Si: the Si(001) surface with 1 C, 2 Cl and 1 Si added, structure 68f52f by r²SCAN → energy from the start -2.30 eV